compound; symmetry; system; functional; remark; result
zinc-blende ZnS; F-43m; interstitial Ti; HSE06; "a lower state may be missing; this method missed its lab check on levels"; "zero-phonon line energy E_ZPL for capture of a hole by the defect with charge +1 1.96 eV; Franck–Condon shift for hole capture at charge +1 0.31 eV; average phonon energy ⟨ħω⟩ for hole trapping at a defect of charge +1 35 meV; S (Huang–Rhys, lower bound) for h⁺ capture at q = +1 8.9; classical barrier ΔE_b for non-radiative hole capture in the +1 charge state 2.17 eV; free-to-bound emission peak (radiative hole capture, initial q = +1) 1.65 eV"
zinc monoxide (ZnO); -; H–Ag complex (H_i–Ag_Zn), charge +1, spin 1/2, about Cs symmetry, nucleus: Ag with 3 O at 2.02 to 2.17 Å and 1 H at 2.05 Å, part of the defect and with the most spin; PBEsol on HSE06 geometries; "transition-metal guests' couplings missed their lab check; sensitive to the k-mesh; the orbital term is left out, and may be large"; "isotropic component of the silver-107 hyperfine tensor -52.3 MHz; axial component b of the ¹⁰⁷Ag hyperfine tensor (A_∥ = A_iso + 2b) 17.8 MHz"
amorphous InGaZnO4; -; reaction Zn-O + NH3 → Zn-NH2 + H-O of one molecule with one Zn-O bond, at one 1.95 Å bond picked for a low transition state and for a low product, with the attacked Zn bonded to 4 O, and the leaving O to 2 Zn, 1 Ga and 1 In at angles of 90°, 104° and 157° to the bond; r²SCAN on r²SCAN+rVV10 geometries; "barely checked against measurements; a learned potential made the glass; other bonds change too; probably about 0.2 eV too low, to judge by coupled cluster on molecules; the search is unsure in glasses with a metal; includes the molecule's move from another atom, where it may react more easily; the attacked bond doesn't fully break; a higher saddle may lie on the way"; E_a (from the molecule's lowest state next to the bond) 0.85 eV
the reaction Si3H8* → SiH3SiH2* + SiH3* on Si-terminated MnP-type RhSi(011) (axes b < a < c) precovered with 10.1 F per nm²; -; 1.58 nm² cell; harmonic transition-state theory on RPBE//rev-vdW-DF2; "the layer has a lower arrangement that the search missed; the surface itself rearranges; counts from the reactant's rearranged layer; the top may be too high, as its layer is in a higher form than the reactant's; may include a further rebuilding of the surface; only an estimate, as no saddle converged"; common logarithm of the reaction probability per surface collision from the gas phase at 300 °C, layer blocking not included -23.4
a-Si3N4 surface at coverages of 4.3 nm⁻² for NH2 and 4.3 nm⁻² for NH; -; "etch step (*N)SiF3 + H2O(g) → *NH + SiF3(OH)(g) (H2O breaking the last Si-N back bond; once the site has reacted with 2 HF), at the Si that starts bonded to F at 1.57, F at 1.58, F at 1.59 and N at 1.68 Å, whose 1.68 Å bond breaks, 1.16 nm² cell"; r²SCAN+rVV10; "its edge-sharing tetrahedra may be unusually reactive; one patch of a glass that a learned potential made; one site of one small amorphous model; the reference surface relaxed to a lower form; the surface is metastable, as it has a lower form"; change in zero-point energy from isolated reactants to isolated products 0.05 eV
adsorbate-free rutile-type TiO2(110); -; ordered monolayer of the amine C6H7N (R-NH2 → RNH2*, R = phenyl); r²SCAN+rVV10 on rev-vdW-DF2 geometries; "this kind of calculation missed its lab check; sensitive to the slab's thickness; at one density or more, not every molecule is bonded to the surface"; grafting density σ with minimum energy per molecule (σ = 2.61, 3.49 or 5.23) 2.61 molecules/nm²
magnesium monoxide (MgO); -; B–Al complex (B_Mg–Al_Mg), charge +1, spin 1/2, about Cs symmetry; DD-PBE0 on HSE06 geometries; -; "net spin magnetization summed over all Al sites 0.00 electrons; net spin magnetization summed over all B sites 0.68 electrons; net spin magnetization summed over all Mg sites 0.04 electrons; net spin magnetization summed over all O sites 0.28 electrons"
the first transition state in the aqueous cleavage of the Sn-N bond of Sn(OH)3-NHSn(OH)3 (a cluster model of the oxidised surface of a nitride of Sn) by H3PO4; -; "3 further explicit waters, etchant at 1 mol/L, a path on which the metal first binds the new group; at this point: Sn-O forms and H transfer"; B3LYP-D4/C-PCM; -; "interatomic distance r(Sn-N) for the bond to the departing group 2.125 Å; magnitude of the imaginary vibrational frequency 54 cm^-1; forming Sn–O bond distance 2.870 Å; attack angle relative to the bond to the leaving group 76 °"
N on Si's site near the interface of nitrided SiO2 on Si(001); -; 4.2 Å into the Si from interface 1; TASK; "one site in one model; the same calculation in HSE06 missed its lab check"; 0/-1 CTL with respect to the VBM of Si 0.80 eV
amorphous oxide with a metal composition of In:Ga:Zn = 2:1:1; -; "Ga atom (neighbours O at 1.95, 1.96, 1.97, 2.11 and 2.13 Å; H at 1.61 Å; nearest metal Zn at 2.77 Å; 1.61 Å from the defect) at interstitial H (charge -1; as H on metal; nearest metals Ga at 1.6 Å, In at 2.6 Å, Ga at 2.7 Å, Zn at 2.7 Å and Ga at 2.8 Å)"; HSE06 on r²SCAN geometries; "such values missed their lab check; a learned potential made the glass; usually not the lowest form at this charge"; "⁷¹Ga NMR quadrupolar coupling parameter C_Q -26.6 MHz; quadrupolar asymmetry parameter η_Q 0.25"
bare Al(111) surface; -; ordered monolayer of the sulfonic acid C10H5F17O3S (R-SO3H → RSO3* + ½ H2, R = 1H,1H,2H,2H-perfluorodecyl), 2.42 molecules per nm², 1 per cell; optB88-vdW on rev-vdW-DF2 geometries; "this kind of calculation missed its lab check; such changes were mostly too negative; noisy by about 0.05 eV; a thicker slab binds a little more weakly"; work function shift ΔΦ on coating 0.14 eV
Ta2O5 (amorphous, 4.7 surface OH per nm²); -; "O atom (in C6H15O3Ti; bonded to C and Ti; one of 2 alike) of the adsorbed product of the step O-Ti(OiPr)3* + H2O → O-Ti(OH)(OiPr)2* + iPrOH (earlier: Ti(OiPr)4 binds at O-H and loses OiPr as iPrOH), coverage 0.79 per nm²"; HSE06 ΔSCF on r²SCAN+rVV10 geometries; "its lab check passed, but had no case like this; one small patch, and a learned potential made the glass; the surface is metastable, as it has a lower form; the product may have lower forms"; "O 1s binding energy (referenced to the vacuum level of the adsorbate-free surface, calibrated to one measured line) 535.54 eV; O 1s binding energy shift relative to the substrate peak 0.22 eV"
amorphous oxide with a metal composition of In:Ga:Zn = 2:1:3; -; O atom (bonded to 1 In and 2 Ga at 1.80 to 2.09 Å), defect-free, quenched sample 6; HSE06 on r²SCAN geometries; "such values missed their lab check; a learned potential made the glass"; ¹⁷O quadrupole coupling constant (C_Q) 5.18 MHz
added carbon atom in amorphous Ta50Si20N30; -; in one cell, at the most stable site, with nearby atoms Ta 2.16, Ta 2.19, Ta 2.21, Ta 2.21, Ta 2.26, Ta 2.76 Å away, without zero-point energy; RPBE on rescaled r²SCAN geometries; "not checked against measurements; a cell of the glass isn't fully settled; a most stable site has a host atom moved to another place, and a lower one may have been missed; a learned potential made the glass"; dissolution energy at the most stable site, per atom, with diamond as reference -0.52 eV
α-cristobalite SiO2(101) with 4.9 single Si-OH groups per nm²; -; "reaction O-Mn(iPr-amd)* + H2O + H2O → O-Mn(OH)* + HiPr-amd + H2O (co-reactant's ligand exchange; following O-H* + Mn(iPr-amd)2 → O-Mn(iPr-amd)* + HiPr-amd; the grafted Mn is bonded to one O and one OH of the surface; iPr-amd = N,N'-diisopropylacetamidinato), 1.63 nm² cell"; ωB97M-V//r²SCAN+rVV10; not checked against measurements; "coadsorption energy of the two molecules prior to reaction (negative when bound) -1.38 eV; reaction energy from separated reactants to separated products 0.76 eV; energy of the separated products relative to the separated reactants, at the best site found 0.55 eV; energy change from separated reactants to products still adsorbed on the surface -1.40 eV; total desorption energy of the two gaseous products 2.15 eV"
reaction Ru(PhEt)(chd)* + O* → Ru(cyclo[CH2CHCHCHCHCH])(PhEt)* + OH* on Ru(10-11); -; PhEt: ethylbenzene, chd: 1,3-cyclohexadiene; rev-vdW-DF2; "this method puts whole depositions too far uphill; an adsorbed state has a lower form, perhaps behind a barrier; an adsorbate's ring lies on the surface, and has nearly left its metal"; reaction energy E_rxn, non-interacting separate adsorbates -2.86 eV
O vacancy near the interface of amorphous Al2O3 on monolayer WSe2; -; 4.9 Å into the amorphous Al2O3 from interface 2, at a site bonded to 3 Al; HISS; "one site in one model; a metastable level in HSE06; the same calculation in HSE06 missed its lab check"; trap level E_t(+1/0) measured from E_V of the WSe2 monolayer 0.80 eV
Ta5N6; P63/mcm; interstitial Os (Os_i); PBEsol on r²SCAN geometries; not checked against measurements; solution energy of Os relative to bulk Os 5.36 eV
cadmium(II) telluride (CdTe); -; interstitial Mg (Mg_i); r²SCAN+rVV10; -; Bader charge on Mg for defect charge state q = +2 1.62 e
amorphous oxide with a metal composition of In:Ga:Zn = 1:4:1; -; "Ga atom (neighbours O at 1.83, 1.85, 1.87 and 1.91 Å; nearest metal Ga at 3.19 Å; 2.42 Å from the defect) at interstitial H (charge +1; as a hydroxyl; nearest metals Ga at 2.3 Å, Zn at 2.3 Å, Ga at 2.4 Å, Ga at 2.5 Å and In at 2.8 Å)"; HSE06 ΔSCF on r²SCAN geometries; "not checked against measurements; a learned potential made the glass; without the cell's charged background, about 0.2 eV higher per unit of positive charge"; Ga 2p core-level shift (CLS) from the mean Ga binding energy in the pristine film 0.55 eV
amorphous In-Ga oxide (In:Ga = 2:1); -; O atom (bonded to 2 In and 1 Ga at 1.92 to 2.13 Å) (the higher in coupling of 2 such), defect-free, quenched sample 3; HSE06 on r²SCAN geometries; "such values missed their lab check; a learned potential made the glass"; ¹⁷O quadrupole coupling constant (C_Q) 4.99 MHz
amorphous oxide with a metal composition of In:Ga:Zn = 1:3:6; -; "O atom (bonded to 1 Ga and 2 Zn; 2.60 Å from the defect) at an O vacancy holding one H (charge -1; as H on metal; the missing O was bonded to 2 Ga and 2 Zn; nearest metals Zn at 1.8 Å, Zn at 2.2 Å, Ga at 2.7 Å, Ga at 3.1 Å and Ga at 3.4 Å)"; r2SCAN; "such values missed their lab check; a learned potential made the glass; it may ionize in a larger cell; metals trap two of the electrons, and in HSE06 such forms are almost never as stable as charge +1"; "¹⁷O quadrupole coupling constant (C_Q) 4.32 MHz; quadrupolar asymmetry parameter η_Q 0.77"
vdW heterobilayer (top layer MgCl2, bottom layer HfS2, 0° twist, AbC BcA stacking); -; sites lettered from the bottom, anions in capitals, strained to a common lattice; LDA; not checked against measurements; "vacuum-aligned VBM (upper-side vacuum) -6.324 eV; conduction-band minimum (CBM) measured from the upper-surface vacuum level -5.373 eV"
titanium monosilicide (TiSi); Pnma; (100) surface, FeB-type structure, axes b < c < a, 19.5 Å slab, with a stepped cut in a cell of 4.99 × 7.26 Å; r2SCAN; r2SCAN probably overstates the clean faces' magnetism; "WF (the lower of its 2 distinct values) 3.30 eV; WF (the higher of its 2 distinct values) 4.97 eV"